Calculated properties

LaScTaNbO$_8$ (I$\bar{4}$, no. 82) | DFT (PBE) (remark: doubtful: it includes the strain energy of another functional's geometry) | mixing energy relative to LaScTa$_2$O$_8$ and LaScNb$_2$O$_8$ in the I$\bar{4}$ structure -1.126 meV/atom